- HCl-treated Si(111) (starting termination of one H per top Si, uptake of 5.2 HCl per nm²), recoil ejection of H from the surface, kick along the outward normal to the H atom, which has 1 H-Si bond to the surface and lies 2.27 Å below the highest atom, 1.15 nm² cell at 0 K, one trajectory after a recoil of 4.203 eV: r2SCAN molecular dynamics normal kinetic energy of the H atom at 1.94 fs 3.67 eV, normal kinetic energy of the H atom at 4.11 fs 2.41 eV, normal kinetic energy of the H atom at 6.85 fs 1.13 eV, normal kinetic energy of the H atom at 11.13 fs 0.44 eV, normal kinetic energy of the H atom at 17.61 fs 0.16 eV, normal kinetic energy of the H atom at 29.04 fs 0.10 eV